the reaction CH2CNCCH* → CHCN* + CH2C* on Co/Si-terminated CoSi2(110) / r2SCAN+rVV10//rev-vdW-DF2 (remark: the same calculation in rev-vdW-DF2 missed its lab check; the barrier may be far too high, as the path may not begin at the reactant's lowest pose) / activation energy from the adsorbed reactant: 1.62 eV / TS energy vs. gas-phase reactant: -3.04 eV
w-BeO:Mg with Mg at 41.7% of cation sites, fully relaxed, one Be28Mg20O48 SQS, uniform switching through the layered hexagonal (P6_3/mmc) structure / r²SCAN (remark: not checked against measurements) / polarization reversal barrier: 163.4 meV per formula unit / energy difference between the reversed and initial states at fixed dopant positions: 3.5 meV per formula unit
amorphous In-Ga-O with In:Ga = 3:1, O atom (bonded to 3 In and 1 Ga; 3.27 Å from the defect) at an O vacancy holding two H (charge 0; as two H on metals; the missing O was bonded to 3 In and 1 Ga; nearest metals Ga at 2.1 Å, In at 2.2 Å, In at 2.2 Å, In at 2.3 Å and In at 3.6 Å) / HSE06 on r2SCAN geometries (remark: such values missed their lab check; a learned potential made the glass) / electric quadrupole coupling constant C_Q of the O-17 nucleus: -2.60 MHz
cluster-model (Si10, H-capped, (111)-like) corner Si(OH)-Si bond under oxidation by H2O2 with HCl in aqueous solution, 3 extra waters included explicitly, relative to the preassociated etchant at 1 M, multistep oxidation path / ωB97M-V/SMD//B3LYP-D4 (remark: this method missed its lab check) / gas-phase electronic contribution to the activation free energy at 25 °C: 68.4 kJ mol⁻¹ / implicit-solvent correction to the activation free energy at 25 °C: -12.1 kJ mol⁻¹ / ΔZPE term of the free-energy barrier ΔG‡ at 25 °C: -1.3 kJ mol⁻¹ / thermal enthalpy correction to ΔG‡ (excluding ZPE) at 25 °C: -1.3 kJ mol⁻¹ / entropy correction (-TΔS) to the Gibbs activation energy at 25 °C: 59.3 kJ mol⁻¹
the aqueous conversion of [Pt(SO4)2(H2O)2]²⁻ (square planar, singlet, ligand bound by 2 sulfuryl O) to [Pt(SO4)2(H2O)]²⁻ (square planar, singlet, ligand bound by 3 sulfuryl O), balanced by liquid water; ligand, in any protonation state: sulfate / ωB97M-V/SMD//B3LYP-D4 with no outer waters (remark: not checked against measurements) / standard free energy change ΔG° at 25 °C: 6.4 kJ mol⁻¹
amorphous Ga-Zn oxide (Ga:Zn = 1:1), O atom (bonded to 2 Ga and 1 Zn; 2.96 Å from the defect) at interstitial H (charge +1; as a hydroxyl; nearest metals Ga at 2.4 Å, Zn at 2.6 Å, Ga at 3.2 Å, Zn at 3.4 Å and Zn at 3.6 Å) / HSE06 on r2SCAN geometries (remark: such values missed their lab check; a learned potential made the glass; includes a lasting rearrangement of the glass) / electric quadrupole coupling constant C_Q of the O-17 nucleus: 5.41 MHz
second intermediate in the aqueous cleavage of the Si-O bond of SiF3-OSn(OH)3 (a cluster model of a silicate of Sn) by HF, 3 further explicit waters, etchant at 1 mol/L, associative path; at this point: adduct / B3LYP-D4/C-PCM / Si–O(leaving group) distance: 1.698 Å
CH3 adsorbed on Rh(111) precovered with 11.9 F per nm², 1.01 nm² cell / optB88-vdW//rev-vdW-DF2 (remark: the same calculation in rev-vdW-DF2 missed its lab check on clean surfaces) / adsorption energy (negative values indicate binding): -1.83 eV / change in adsorbate binding energy from the clean surface (positive = weakened, negative = strengthened): 0.16 eV
P-doped amorphous SiO2 (PSG) with eight Si atoms for every P atom (simulation cell Si32P4O74), reaction P-O + HBr → P-Br + H-O of one molecule with one P-O bond, one representative 1.54 Å P–O bond in a 157° P–O–Si linkage, with 4 O ligands on the attacked P and 1 P and 1 Si on the leaving O / r2SCAN+rVV10 (remark: the glass is a bond-switching model) / theoretical Eg(Γ) before the molecule arrives: 5.85 eV / theoretical zone-centre energy gap of the cell before the neighbouring molecule reacts: 5.66 eV / theoretical transition-state band gap at Γ: 3.89 eV / theoretical Γ–Γ gap of the periodic cell in the product configuration: 5.57 eV
Langmuir–Hinshelwood step IrF6* + Si* → IrF5* + SiF* on the (211) surface of Ir precovered with 3.7 Si per nm², slab area 1.09 × 10⁻¹⁴ cm² per cell / harmonic transition-state theory on r2SCAN+rVV10//rev-vdW-DF2 (remark: the same calculation in rev-vdW-DF2 missed its lab check on clean surfaces' barriers; it may split as it lands; only an estimate, as no saddle converged; may be too fast, as any rise to the separated fragments isn't counted) / log10(kf/s⁻¹) at 200 °C, per site at unit coverages: 4.9 / log10(kf/s⁻¹) at 300 °C, per site at unit coverages: 6.2 / log10(kf/s⁻¹) at 400 °C, per site at unit coverages: 7.2
diamond cubic Si [Fd-3m], Ga on Si's site next to interstitial Mn, charge +1, spin 5/2, about C3v symmetry, nucleus: Ga with 4 Si at 2.33 to 2.49 Å and 1 Mn at 2.47 Å, part of the defect, 2.47 Å from the atom with the most spin / HSE06 (remark: the isotropic part lacks core polarization) / A_iso(⁶⁹Ga): -16.1 MHz / axial hyperfine coupling constant b of ⁶⁹Ga (with A∥ = a + 2b): -2.93 MHz
surface reaction CH3CH(CH3)NCCH3* → CH3CH(CH3)NCCH2* + H* over η2-CuAl(001) (Al/Cu termination, b < c < a setting) / rev-vdW-DF2 / transition-state C–H bond length for the bond being broken: 1.72 Å / TS imaginary mode frequency with a frozen slab (absolute value): 762 cm^-1 / net Bader charge of the adsorbate at the transition state: -1.66 e / zero-point energy contribution to the forward activation barrier: -0.19 eV
hafnia (HfO2) [Pca2_1], Zr_Hf–Zr_Hf, charge -1, spin 1/2, about C1 symmetry, nucleus: Zr with 7 O at 2.08 to 2.27 Å, part of the defect and with the most spin / r2SCAN on HSE06 geometries (remark: the electron may be partly the host's own) / net unpaired spin inside the atomic Voronoi polyhedron: 0.299 electrons
Al vacancy near the interface of Si3N4 on polar Al0.25Ga0.75N surfaces, Al0.25Ga0.75N side of interface 2, the N-face (000-1) of Al0.25Ga0.75N facing Si3N4, 1.4 Å in, 4 N neighbours / HSE06 (remark: one site in one model; shallow levels aren't counted; includes a wider rearrangement of the stack) / stable charge state at the VBM of Al0.25Ga0.75N: 3 e / stable charge state at the CBM of Al0.25Ga0.75N: -3 e
a free-standing (001) film of 6 cation layers cut from θ (C2/m) Al2O3, indexed on a 11.8 × 2.9 × 5.6 Å cell, 2×1 cell, with 1 NH3 taken up on each face per 34 Å² cell / r2SCAN+rVV10 (remark: not checked against measurements) / ΔE per adsorbed NH3 with respect to the clean film (negative when adsorption is favored): -2.055 eV
reaction Al(CH3)* → Al* + CH3* on Al/Rh-terminated RhAl(110) precovered with 5.9 P per nm², slab area 1.01 × 10⁻¹⁴ cm² per cell / rev-vdW-DF2 (remark: this method missed its lab check on clean surfaces' barriers; the surface itself rearranges; the barrier may be too low, as DFT didn't follow the whole path) / activation energy from the adsorbed reactant: 1.43 eV / reverse activation barrier from the separately adsorbed products: 1.32 eV / ETS(covered) − ETS(clean), both relative to the gas phase: -0.05 eV
single Co adatom on a coherently strained Pd bilayer on a substrate of Mo(110) / transition-state theory on r2SCAN+rVV10 (remark: not checked against measurements; probably depends on the cell's size; the added element's arrangement is assumed; the prefactor is assumed, and may be tenfold off) / adatom-surface atom exchange rate per path at 25 °C: 13 s⁻¹ / adatom-surface atom exchange rate per path at 100 °C: 2600 s⁻¹ / adatom-surface atom exchange rate per path at 250 °C: 1.1e+06 s⁻¹ / adatom-surface atom exchange rate per path at 400 °C: 3.2e+07 s⁻¹
monoclinic ZrO2 [P21/c], Cl on O's site next to Ga on Zr's site, charge -1, spin 1/2, on the O site with 3 Zr at a mean 2.09 Å, about C1 symmetry, nucleus: Ga with 5 O at 1.90 to 2.11 Å and 1 Cl at 2.34 Å, part of the defect, 4.63 Å from the atom with the most spin / HSE06 (remark: this charge is never the stable one; the isotropic part lacks core polarization) / principal value of A(⁶⁹Ga) closest to zero: 1.42 MHz / intermediate-magnitude principal value of the ⁶⁹Ga hyperfine tensor: 1.64 MHz / largest-magnitude principal value of the ⁶⁹Ga hyperfine tensor: 1.77 MHz
HZO (HfZrO4) [Pc], La_Hf–C_O, polar orthorhombic polymorph, (001) planes occupied alternately by hafnium and zirconium, defect of net charge -1 at the oxygen position 2.12 to 2.24 Å from 2 Hf and 2.15 to 2.26 Å from 2 Zr / r²SCAN (remark: such values missed their lab check, which had only other elements; the frozen core may make Hf's shifts 10 to 20% too large) / initial-state Hf 4f core-level shift ΔEB with respect to the perfect crystal for the atom at 2.6 Å from the defect centre: -0.74 eV
gas-phase TS for protolytic formation of TaBr3F2 from TaBr4F and HF with release of HBr, via the spin-singlet route / ωB97X-D3(BJ) / breaking tantalum–bromine bond distance: 2.75 Å / Ta-Br Mayer bond order (breaking bond): 0.54 / breaking hydrogen–fluorine bond distance: 1.24 Å / H-F Mayer bond order (breaking bond): 0.34 / interatomic distance R(Ta-F) of the incipient bond: 2.07 Å / MBO(Ta···F) for the bond being formed: 0.58
zinc(II) oxide (ZnO), V_O–Li_Zn, charge 0, spin 1/2, about Cs symmetry, nucleus: O with 4 Zn at 1.93 to 1.99 Å, 4.56 Å from the atom with the most spin / r2SCAN on HSE06 geometries (remark: this charge is never the stable one; in a test radical the isotropic part was over 25% off the all-electron value) / ¹⁷O isotropic hyperfine coupling constant: -13.4 MHz / anisotropic part b of the ¹⁷O hyperfine interaction (A∥ = a_iso + 2b): -2.86 MHz
gaseous CrOF, name: fluorooxochromium / G0W0@ωB97X-D3(BJ)//ωB97X-D3(BJ) (remark: not checked against measurements) / ionisation energy of occupied level 13, counted from the highest, degenerate levels grouped: 28.2 eV / ionisation energy of occupied level 14, counted from the highest, degenerate levels grouped: 29.0 eV / ionisation energy of occupied level 15, counted from the highest, degenerate levels grouped: 35.5 eV
Pt(111), with a quarter layer of O in fcc hollows (2×2), O atom (in C9H9O3Ru; bonded to C; O-C 1.17 Å; one of 2 alike) of the adsorbed product of the step Ru(dmbd)(CO)3 → C9H9O3Ru* + H* (Ru(dmbd)(CO)3 dissociates at a C-H bond of one of the diene's methyls; dmbd = 2,3-dimethylbutadiene), coverage 0.94 per nm² / r2SCAN on r2SCAN+rVV10 geometries (remark: the program warned about the relaxation's electronic state; the product may have lower forms) / atoms-in-molecules (AIM) charge on O in the ground state: -1.13 e / Bader charge on core-ionised O, counting the hole's positive charge: -0.73 e / increase in the adsorbate's Bader electron population with the core hole (an overestimate of the charge transfer): 0.85 / full span of initial-state O 1s XPS shifts within the set of like atoms (highest − lowest): 0.16 eV
surface reaction Mo(NH2)I2(ads) → Mo(HI)(NH)I(ads) on Mo/N-terminated β-Mo2N(001) / harmonic transition-state theory on RPBE//rev-vdW-DF2 (remark: the program warned about an electronic state) / log10 of the forward rate coefficient in s⁻¹ at 200 °C: -10.2 / log10 of the forward rate coefficient in s⁻¹ at 300 °C: -5.9 / log10 of the forward rate coefficient in s⁻¹ at 400 °C: -3.0 / log10 of the reverse rate constant in s⁻¹ at 300 °C: 7.2